Relaxed structures from a DFT study of these cases:
- the Mn-F pair (Mn on Cu's site and interstitial F) in CuAl2 (I4/mcm); θ phase structure, 96-site supercell
- Mn on Cu's site in CuAl2 (I4/mcm); θ phase structure, 96-site supercell
- interstitial F in CuAl2 (I4/mcm); θ phase structure, 96-site supercell

They can include metastable forms, forms that only their symmetry keeps from distorting, and reference structures, such as a clean host or a free molecule. Many lattices were held, and may come from another functional. Learned potentials proposed many of the starting structures, and made any amorphous part.

A supercell with Mn in place of Cu and interstitial F (64 Al, 31 Cu, 1 F and 1 Mn atoms, net moment 3.2 μB), relaxed in r2SCAN:
97
Lattice="0 -11.9845 0 11.9845 0 0 -5.9923 -5.9923 9.5887" pbc="T T T"
Al 3.932 -11.031 0.005
Al 6.953 -9.948 0.008
Al 5.026 -8.037 0.004
Al 11.04 -8.031 0
Al 8.035 -6.95 0.001
Cu 0.002 -11.966 1.183
Cu 5.964 -11.959 1.203
Cu 2.996 -8.994 1.2
Cu 8.989 -8.983 1.205
Cu 0.036 -6.008 1.188
Cu 5.977 -6.016 1.199
Cu 2.993 -3.017 1.181
Mn 8.966 -2.973 1.168
Al 3.977 -12.936 2.404
Al 9.916 -12.901 2.388
Al 2.051 -11 2.397
Al 8.011 -11.002 2.408
Al -0.956 -9.943 2.404
Al 5.038 -9.928 2.399
Al 0.962 -8.039 2.397
Al 6.944 -8.038 2.404
Al 3.969 -6.977 2.396
Al 9.951 -6.978 2.407
Al 2.091 -5.087 2.404
Al 8.007 -5.04 2.38
Al -1.231 -4.232 2.382
Al 5.026 -3.963 2.404
F 0.049 -3 2.421
Al 6.937 -2.026 2.394
Al 1.271 -1.721 2.402
Cu -0.017 -11.988 3.612
Cu 5.995 -11.983 3.593
Cu 2.998 -8.993 3.595
Cu 8.989 -8.982 3.599
Cu 0.013 -5.985 3.612
Cu 6.001 -5.985 3.59
Cu 2.997 -3.016 3.62
Cu 9.001 -2.977 3.624
Al 5.047 -14.038 4.792
Al 8.026 -12.938 4.818
Al -2.046 -11.033 4.795
Al 3.943 -11.044 4.773
Al 0.941 -9.945 4.776
Al 6.94 -9.94 4.794
Al -0.936 -8.036 4.802
Al 5.039 -8.029 4.77
Al 2.04 -6.948 4.783
Al 8.047 -6.927 4.782
Al 3.949 -5.051 4.806
Al 6.955 -3.95 4.81
Al -0.973 -14.003 4.926
Al 2.04 -12.94 4.87
Al -2.022 -5.025 4.873
Al 0.98 -3.976 4.92
Cu -3.014 -14.975 6.02
Cu 3.02 -14.986 6.026
Cu -0.008 -11.963 6.018
Cu 5.984 -11.992 5.979
Cu -2.993 -8.984 5.977
Cu 2.988 -8.994 5.969
Cu 0.009 -6.009 6.021
Cu 5.997 -5.992 5.976
Al -3.935 -11.054 7.144
Al 5.034 -9.949 7.143
Al 3.944 -6.937 7.133
Al -0.953 -15.938 7.236
Al 5.055 -15.927 7.185
Al 0.948 -14.033 7.221
Al 6.939 -14.03 7.206
Al -2.052 -12.924 7.241
Al 3.947 -12.931 7.199
Al 2.034 -11.031 7.171
Al -0.945 -9.938 7.196
Al 0.944 -8.036 7.171
Al 6.937 -8.036 7.164
Al -2.054 -6.934 7.184
Al 2.057 -5.059 7.241
Al -3.956 -5.041 7.206
Cu 2.97 -8.982 8.337
Cu -3.002 -14.983 8.4
Cu 3.004 -14.978 8.407
Cu 0.009 -11.981 8.405
Cu 5.993 -11.998 8.367
Cu -2.982 -8.996 8.357
Cu -0.009 -6.002 8.408
Cu 5.976 -5.98 8.366
Al 3.964 -11.018 9.526
Al -5.005 -9.983 9.471
Al 5.002 -8.004 9.488
Al -3.959 -6.955 9.518
Al 3.961 -17.005 9.579
Al -5.037 -15.934 9.586
Al -3.948 -12.951 9.585
Al -2.038 -11.034 9.579
Al 0.937 -9.947 9.583
Al -0.972 -8.031 9.578
Al 2.018 -6.932 9.584

A supercell with Mn in place of Cu and interstitial F (64 Al, 31 Cu, 1 F and 1 Mn atoms, net moment 3.3 μB), relaxed in r2SCAN:
97
Lattice="0 -11.9845 0 11.9845 0 0 -5.9923 -5.9923 9.5887" pbc="T T T"
Al 3.943 -11.017 0.003
Al 9.955 -5.046 0.01
Al 11.039 -2.038 0.004
Al 2.034 -0.955 0.003
Al 3.963 -5.024 0.053
Al 6.971 -4.02 0.141
Al 4.971 -1.986 0.122
Al 8.012 -0.944 0.06
Cu 0.018 -11.966 1.184
Cu 5.961 -11.944 1.227
Cu 2.999 -8.983 1.184
Cu 8.979 -8.994 1.181
Cu 0.022 -6.009 1.182
Cu 5.976 -6.038 1.229
Cu 2.966 -2.991 1.23
Mn 8.997 -2.988 1.212
Al 9.955 -12.931 2.39
Al 2.051 -11.027 2.369
Al 8.025 -11.021 2.404
Al -0.963 -9.946 2.372
Al 5.03 -9.932 2.401
Al 0.962 -8.037 2.37
Al 6.942 -8.041 2.405
Al 3.946 -6.955 2.4
Al 9.941 -6.952 2.37
Al 8.052 -5.058 2.438
Al 2.041 -5.04 2.403
Al -0.948 -3.958 2.387
Al 5.022 -3.958 2.437
Al 0.954 -2.037 2.413
Al 6.94 -2.034 2.416
Al 3.928 -12.919 2.455
Cu 0.005 -12.002 3.571
Cu 6.003 -11.981 3.609
Cu 3.011 -8.993 3.576
Cu 8.967 -8.984 3.573
Cu -0.014 -5.976 3.568
Cu 5.994 -5.989 3.61
Cu 2.99 -3 3.619
Cu 8.995 -2.991 3.625
Al -2.042 -11.034 4.719
Al 0.96 -9.953 4.685
Al -0.962 -8.027 4.695
Al 2.038 -6.944 4.705
Al -0.944 -14.019 4.807
Al 5.045 -14.029 4.797
Al 2.049 -12.932 4.8
Al 8.036 -12.934 4.816
Al 3.959 -11.035 4.776
Al 6.939 -9.928 4.803
Al 5.04 -8.04 4.781
Al 8.036 -6.937 4.785
Al 3.941 -5.055 4.809
Al -2.035 -5.031 4.805
Al 6.954 -3.958 4.819
Al 0.935 -3.949 4.79
Cu -2.991 -14.974 6.001
Cu 2.997 -14.988 5.995
Cu 0.017 -11.98 5.979
Cu 5.998 -11.993 5.994
Cu -2.994 -8.968 5.976
Cu 2.998 -9.009 5.973
Cu -0.014 -5.993 5.976
Cu 5.995 -5.993 5.995
Al -0.949 -15.938 7.208
Al 5.055 -15.923 7.185
Al 0.946 -14.034 7.187
Al 6.941 -14.032 7.206
Al -2.039 -12.956 7.207
Al 3.975 -12.958 7.193
Al 2.087 -11.081 7.168
Al -3.965 -11.043 7.183
Al -1.243 -10.232 7.17
Al 5.044 -9.952 7.171
Al 6.939 -8.035 7.196
Al 1.26 -7.727 7.158
Al -2.085 -6.899 7.18
Al 3.98 -6.943 7.171
Al -3.969 -5.022 7.204
Al 2.044 -5.019 7.196
F 0.022 -8.99 7.306
Cu -2.996 -14.976 8.386
Cu 2.998 -14.986 8.382
Cu 0.023 -11.981 8.409
Cu 5.998 -11.981 8.388
Cu -2.994 -8.971 8.402
Cu 3.002 -9.008 8.384
Cu -0.018 -6.002 8.409
Cu 5.984 -5.991 8.388
Al 3.951 -17.019 9.573
Al -5.026 -15.932 9.581
Al 0.946 -15.938 9.583
Al -0.954 -14.03 9.587
Al 5.031 -14.023 9.578
Al 2.034 -12.959 9.586
Al -3.933 -12.935 9.582
Al -5.025 -9.945 9.578

A supercell with Mn in place of Cu and interstitial F (64 Al, 31 Cu, 1 F and 1 Mn atoms, net moment 2.9 μB), relaxed in r2SCAN:
97
Lattice="0 -11.9845 0 11.9845 0 0 -5.9923 -5.9923 9.5887" pbc="T T T"
Al 0.962 -9.928 0
Al 6.942 -9.941 -0.001
Al 5.037 -8.045 0.001
Al 2.065 -7.002 0.001
Al 3.996 -5.051 0
Al 9.931 -5.073 0.044
Al 6.94 -3.955 0.015
Al 2.065 -0.921 0.029
Al 7.994 -0.942 0.02
Al 1.306 -4.315 0.063
Al 10.715 -1.691 0.066
Cu 5.97 -11.968 1.196
Cu 0.019 -11.946 1.217
Cu 3.001 -8.997 1.195
Cu 8.985 -8.98 1.193
Cu 0.023 -6.038 1.219
Cu 5.976 -6.012 1.196
Cu 2.997 -2.989 1.221
Mn 9 -3.002 1.209
Al 3.947 -12.94 2.405
Al 2.037 -11.02 2.399
Al 8.004 -10.994 2.404
Al -0.955 -9.932 2.408
Al 5.029 -9.946 2.396
Al 0.965 -8.055 2.406
Al 6.955 -8.024 2.399
Al 3.972 -6.98 2.402
Al 9.955 -6.957 2.407
Al 8.028 -5.032 2.386
Al -0.936 -3.958 2.396
Al 5.036 -3.951 2.414
Al 0.954 -2.031 2.424
Al 6.942 -2.045 2.389
Al 9.883 -12.887 2.492
Al 2.097 -5.093 2.513
Cu -0.008 -11.986 3.602
Cu 5.995 -12 3.583
Cu 2.992 -8.997 3.592
Cu 9 -8.98 3.589
Cu -0.005 -5.996 3.602
Cu 5.999 -5.975 3.585
Cu 2.996 -2.992 3.612
Cu 8.993 -3 3.621
Al 3.93 -11.06 4.711
Al 6.941 -9.94 4.746
Al 5.047 -8.036 4.734
Al 8.061 -6.914 4.718
Al -0.952 -14.02 4.81
Al 5.051 -14.031 4.789
Al 2.032 -12.937 4.804
Al 8.02 -12.95 4.805
Al -2.043 -11.031 4.786
Al 0.95 -9.939 4.78
Al -0.943 -8.046 4.804
Al 2.035 -6.951 4.778
Al -2.023 -5.028 4.808
Al 3.949 -5.04 4.8
Al 6.941 -3.951 4.806
Al 0.94 -3.944 4.788
Cu -2.996 -14.99 5.996
Cu 2.99 -14.971 5.992
Cu -0.002 -11.98 5.994
Cu 5.999 -11.98 5.981
Cu -3.003 -8.998 5.981
Cu 3.002 -8.978 5.978
Cu -0.003 -5.988 5.992
Cu 5.983 -6 5.98
Al -3.883 -11.103 7.128
Al 4.781 -10.205 7.146
Al 3.882 -6.869 7.112
Al -0.943 -15.933 7.204
Al 5.041 -15.915 7.177
Al 0.935 -14.035 7.182
Al 6.947 -14.038 7.201
Al -2.006 -12.97 7.197
Al 3.944 -12.955 7.197
Al 2.015 -11.035 7.172
Al -0.94 -9.942 7.194
Al 0.943 -8.024 7.169
Al 7.196 -7.78 7.151
Al -2.028 -6.933 7.185
Al -3.95 -5.02 7.204
Al 2.002 -5.004 7.189
F 5.975 -8.984 7.769
Cu -2.984 -14.99 8.384
Cu 2.982 -14.972 8.383
Cu 0.011 -11.988 8.392
Cu 5.999 -12.013 8.395
Cu -2.977 -8.995 8.393
Cu 2.966 -8.979 8.372
Cu -0.002 -5.996 8.392
Cu 5.977 -5.961 8.393
Al -2.035 -17.008 9.588
Al 3.943 -16.96 9.581
Al 5.036 -14.038 9.586
Al 2.025 -12.956 9.579
Al -0.961 -8.028 9.586
